When triisobutylaluminium adsorbed on a full inhibitor layer of (dimethylamino)trimethylsilane (bound by SiMe3(NMe2) + H* → SiC3H9* + C2H7N; 2.8 per nm²), less one molecule per cell, on amorphous SiO₂ surface with an OH density of 4.1 nm⁻² (1.45 nm² cell) is calculated with ωB97M-V//r²SCAN+rVV10 (remark: not checked against measurements; one patch of a glass that a learned potential made; the slab has a lower form), the ΔE_ads for the molecularly adsorbed state (negative = stable) is -1.23 eV.
We ran transition-state theory on optB88-vdW//r²SCAN+rVV10 on the reaction Co(CO)3(NO) → Co(CO)3* + NO* on clean (0001) facet of Co (0.84 nm² cell, gas at 10 Pa) (remark: r2SCAN+rVV10 missed its lab check on sticking probabilities; with estimated vibrations) and found that its lg(k/s⁻¹) for the reaction starting from the adsorbed state, 250 °C is 9.3.
We ran r²SCAN+rVV10 on the reaction Ru(tmm)(CO)3 → C7H5O3Ru* + H* (by C-H scission; Ru(tmm)(CO)3 = tricarbonyl(trimethylenemethane)ruthenium) on clean (111) facet of Cu (0.88 nm² cell) and found that its dTS(C–H) of the bond cleaved in the reaction is 1.76 Å and its lower limit of the transition-state imaginary frequency is 1028 cm^-1.
We ran transition-state theory on r²SCAN+rVV10 on the reaction [C5H7O2]* + Mo(C6H6)2 → [C5H7O2]Mo(C6H6)* + C6H6 at a full inhibitor layer of acetylacetone (enol) (bound by Hacac + NH2* → C5H7O2* + NH3; 3.4 per nm²) on amorphous Si₃N₄ with 4.3×10¹⁴ cm⁻² NH₂ and 4.3×10¹⁴ cm⁻² NH (1.16 nm² cell, gas at 10 Pa) (remark: not checked against measurements; from a constrained structure, not a true saddle; its edge-sharing tetrahedra may be unusually reactive; one patch of a glass that a learned potential made; the slab has a lower form; the top may be a constrained point on the way into the layer; with estimated vibrations) and found that its Arrhenius activation energy referenced to the adsorbed state at 250 °C is 1.70 eV, its lg(A/s⁻¹) for the forward reaction of the adsorbed reactant, T = 250 °C is 12.2 and its lg(k/s⁻¹) for the reaction starting from the adsorbed state, 250 °C is -4.1.
We ran transition-state theory on optB88-vdW//r²SCAN+rVV10 on the reaction C5H14NSi* → CH2* + C4H12NSi* at a full inhibitor layer of (dimethylamino)trimethylsilane (bound by SiMe3(NMe2) → SiC5H14N* + ½ H2; 0.9 per nm²) on bare NiSi(010), in the setting Pnma, whose b is the shortest axis (1.13 nm² cell) (remark: r2SCAN+rVV10 missed its lab check on layers' densities and losses; the products may lie far above their lowest places; the slab has a lower form; with estimated vibrations) and found that its decadic logarithm of the reverse reaction rate constant, k in s⁻¹, at 250 °C is 4.5.
When the reaction Mo(cht)(CO)3 → C10H7MoO3* + H* (by C-H scission, on the surface's metal atoms; Mo(cht)(CO)3 = tricarbonyl(cycloheptatriene)molybdenum) at a full inhibitor layer of pyridine (bound by pyridine → C5H4N* + ½ H2; 4.5 per nm²) on bare TiN(100) surface (1.78 nm² cell, gas at 10 Pa) is calculated with transition-state theory on rev-vdW-DF2//r²SCAN+rVV10 (remark: not checked against measurements; a higher saddle may lie on the way; its electronic state is in doubt; with estimated vibrations), the Arrhenius activation energy referenced to the adsorbed state at 250 °C is 3.13 eV and the lg(k/s⁻¹) for the reaction starting from the adsorbed state, 250 °C is -19.4.
When the reaction C3H7O* + H2O → iPrOH + OH* at a full inhibitor layer of isopropanol (bound by iPrOH → C3H7O* + ½ H2; 3.8 per nm²) on clean (0001) facet of Ru (1.57 nm² cell) is calculated with RPBE//r²SCAN+rVV10 (remark: r2SCAN+rVV10 missed its lab check on layers' densities and losses; a lower path may exist; a structure isn't fully relaxed; includes a rearrangement of the surface), the ETS − EIS, with the adsorbed state as initial state (IS) is 0.57 eV.
We ran transition-state theory on rev-vdW-DF2//r²SCAN+rVV10 on the reaction [C3H7O]* + Hf(NMe2)4 → NMe2* + [C3H7O]Hf(NMe2)3 (Hf(NMe2)4 = tetrakis(dimethylamido)hafnium) at a full inhibitor layer of isopropanol (bound by iPrOH + OH* → C3H7O* + H2O; 5.0 per nm²) on amorphous HfO₂ surface with an OH density of 6.7 nm⁻² (1.19 nm² cell, gas at 10 Pa) (remark: not checked against measurements; from a constrained structure, not a true saddle; one patch of a glass that a learned potential made; the separated products may be too high; the top may be a constrained point on the way into the layer; with estimated vibrations) and found that its lg(r_net / s⁻¹) per site, competing pathways excluded, T = 150 °C is -33.2, its lg(r_net / s⁻¹) per site, competing pathways excluded, T = 250 °C is -28.4 and its lg(r_net / s⁻¹) per site, competing pathways excluded, T = 350 °C is -25.0.
When (cyclopentadienyl)tris(dimethylamido)hafnium adsorbed on clean (111) facet of Pt (1.07 nm² cell, gas at 10 Pa) is calculated with transition-state theory on optB88-vdW//r²SCAN+rVV10 (remark: not checked against measurements; its electronic state is in doubt), the lg θeq for molecular adsorption at 250 °C, with no reactions considered is 0.0.
When the reaction Ru(EtCp)2 → C14H17Ru* + H* (by C-H scission, with the H going to the surface's N; Ru(EtCp)2 = bis(ethylcyclopentadienyl)ruthenium) on bare cubic TaN(100), distorted (1.54 nm² cell) is calculated with r²SCAN+rVV10 (remark: not checked against measurements; a structure isn't fully relaxed; the ideal slab's distortion is peculiar to this cell), the reaction energy from the separated reactants to the adsorbed products is -0.27 eV.
We ran optB88-vdW//r²SCAN+rVV10 on the reaction Mo(PhEt)2 → C16H19Mo* + H* (by C-H scission; Mo(PhEt)2 = bis(ethylbenzene)molybdenum) at a full inhibitor layer of butanethiol (bound by BuSH → C4H9S* + ½ H2; 6.1 per nm²) on clean (110) facet of W (1.48 nm² cell) (remark: not checked against measurements; a structure isn't fully relaxed; from a constrained structure, not a true saddle; the inhibitors move aside, over an unknown barrier) and found that its ΔE‡ relative to the separated reactants is 5.98 eV, its ETS − EIS, with the adsorbed state as initial state (IS) is 6.75 eV and its TS energy on the inhibited surface relative to that on the uninhibited surface, each at its best site is 8.87 eV.
When the reaction O-H* + Ru(EtCp)2 → O-Ru(EtCp)* + EtCpH (Ru(EtCp)2 = bis(ethylcyclopentadienyl)ruthenium) at a full inhibitor layer of aniline (bound by aniline + OH* → C6H6N* + H2O; 2.7 per nm²), less one molecule per cell, on Mo native oxide, modeled as a-MoO₃ with 4.1 OH/nm² (1.46 nm² cell, gas at 10 Pa) is calculated with transition-state theory on rev-vdW-DF2//r²SCAN+rVV10 (remark: not checked against measurements; an unconfirmed saddle; one patch of a glass that a learned potential made; with estimated vibrations), the lg(r_net / s⁻¹) per site, competing pathways excluded, T = 150 °C is -10.0, the lg(r_net / s⁻¹) per site, competing pathways excluded, T = 250 °C is -7.2 and the lg(r_net / s⁻¹) per site, competing pathways excluded, T = 350 °C is -5.3.
When (cyclopentadienyl)indium adsorbed on a full inhibitor layer of (dimethylamino)trimethylsilane (bound by SiMe3(NMe2) + H* → SiC3H9* + C2H7N; 2.7 per nm²), less one molecule per cell, on amorphous Al2O3 with 7.2 OH per nm² (1.11 nm² cell, gas at 10 Pa) is calculated with transition-state theory on ωB97M-V//r²SCAN+rVV10 (remark: not checked against measurements; one patch of a glass that a learned potential made; the slab has a lower form; with estimated vibrations), the lg θeq for molecular adsorption at 250 °C, with no reactions considered is -3.4.
We ran transition-state theory on rev-vdW-DF2//r²SCAN+rVV10 on the reaction Al(iBu)3 → Al(iBu)2* + iBu* (Al(iBu)3 = triisobutylaluminium) at a full inhibitor layer of (dimethylamino)trimethylsilane (bound by SiMe3(NMe2) → SiC5H14N* + ½ H2; 2.0 per nm²), less one molecule per cell, on bare Mo(110) (1.54 nm² cell, gas at 10 Pa) (remark: not checked against measurements; with estimated vibrations) and found that its lg(r_net / s⁻¹) per site, competing pathways excluded, T = 150 °C is 4.2, its lg(r_net / s⁻¹) per site, competing pathways excluded, T = 250 °C is 4.0 and its lg(r_net / s⁻¹) per site, competing pathways excluded, T = 350 °C is 3.3.
When the reaction O-H* + MoCl5 → O-MoCl4* + HCl on rutile SnO₂(110) terminated by 4.7 terminal and 4.7 bridging OH groups per nm² (1.29 nm² cell, gas at 10 Pa) is calculated with transition-state theory on optB88-vdW//r²SCAN+rVV10 (remark: r2SCAN+rVV10 missed its lab check on sticking probabilities; includes a surface proton's move; other bonds change too; sensitive to the slab's thickness; the saddle may be that of another motion), the lg(r_net / s⁻¹) per site, competing pathways excluded, T = 150 °C is 4.1, the lg(r_net / s⁻¹) per site, competing pathways excluded, T = 250 °C is 4.1, the lg(r_net / s⁻¹) per site, competing pathways excluded, T = 350 °C is 4.1 and the lg(r_net / s⁻¹) per site, competing pathways excluded, T = 450 °C is 4.1.
When H2 adsorbed on Cu2O(100) with 5.6 bridging OH per nm² (a model of copper's native oxide), carrying the product of CoCp(CO)2 → C7H4CoO2* + H* (by C-H scission) (1.43 nm² cell, gas at 10 Pa) is calculated with transition-state theory on rev-vdW-DF2//r²SCAN+rVV10 (remark: not checked against measurements; the precursor's own reaction is doubtful), the lg θeq for molecular adsorption at 250 °C, with no reactions considered is -7.9.
When the reaction Si-H* + Ru(PhEt)(Et-chd) → Si-Ru(PhEt)(Et-chd·H)* (Ru(PhEt)(Et-chd) = (1-ethyl-1,4-cyclohexadiene)(ethylbenzene)ruthenium) on 4H-SiC(0001), with one H on each top Si atom (0.98 nm² cell) is calculated with r²SCAN+rVV10 (remark: this method missed its lab check on barriers; a lower path may exist; crowded by its periodic images; its electronic state is in doubt; on the hexagonally stacked one of this polytype's two terraces; the path was followed in a higher electronic state; the saddle may be that of another motion), the ETS − EIS, with the adsorbed state as initial state (IS) is 3.04 eV.
When Si3H8 adsorbed on Si0.5Ge0.5(100)-(2×1), with one H on each dimer atom (1.22 nm² cell) is calculated with r²SCAN+rVV10 (remark: one random arrangement of the alloy), the shortest silicon–hydrogen distance, from the molecule to the surface is 2.74 Å.
We ran transition-state theory on rev-vdW-DF2//r²SCAN+rVV10 on the reaction Ru(chd)(CO)3 → RuC9H8O3* (in which its C bonds to the surface's O; Ru(chd)(CO)3 = tricarbonyl(1,3-cyclohexadiene)ruthenium) on model ruthenium native oxide, disordered RuO₂ on Ru(0001), OH density 3.8 per nm² (1.57 nm² cell, gas at 10 Pa) (remark: this method missed its lab check on sticking probabilities; a lower, reacted state exists; its electronic state is in doubt; one patch of a glass that a learned potential made; the product can fall back, so it assumes a further step that takes 1 s) and found that its lg(r_net / s⁻¹) per site, competing pathways excluded, T = 150 °C is -3.1, its lg(r_net / s⁻¹) per site, competing pathways excluded, T = 250 °C is -5.6, its lg(r_net / s⁻¹) per site, competing pathways excluded, T = 350 °C is -7.2 and its lg(r_net / s⁻¹) per site, competing pathways excluded, T = 450 °C is -8.4.
We ran transition-state theory on rev-vdW-DF2//r²SCAN+rVV10 on the reaction O-[C6H11]* + Hf(NMe2)4 → O-Hf(NMe2)3* + [C6H11]NMe2* (Hf(NMe2)4 = tetrakis(dimethylamido)hafnium) at a full inhibitor layer of 3-hexyne (bound by hexyne + H* → C6H11*; 2.8 per nm²) on wurtzite-type CoO(0001) surface with a bridging OH coverage of 5.7 nm⁻² (model of the native oxide of Co) (1.40 nm² cell, gas at 10 Pa) (remark: not checked against measurements; from a constrained structure, not a true saddle; other bonds change too; this method nearly closes the oxide's gap; with estimated vibrations) and found that its Arrhenius activation energy referenced to the adsorbed state at 250 °C is 3.90 eV, its lg(k/s⁻¹) for the reaction starting from the adsorbed state, 250 °C is -27.7 and its log10 of the probability of reaction per gas-surface collision at 250 °C is -43.1.
When the reaction Ru(dmpd)* + H2 → RuH(dmpd)* + H* (with that H on an atom that held the fragment) on hydroxylated monoclinic ZrO2(-111), with 4.5 bridging OH per nm², carrying the product of O-H* + Ru(dmpd)2 → O-Ru(dmpd)* + Hdmpd (1.33 nm² cell, gas at 10 Pa) is calculated with transition-state theory on rev-vdW-DF2//r²SCAN+rVV10 (remark: not checked against measurements; the precursor's own reaction is doubtful), the decadic logarithm of the reverse reaction rate constant, k in s⁻¹, at 250 °C is 7.1.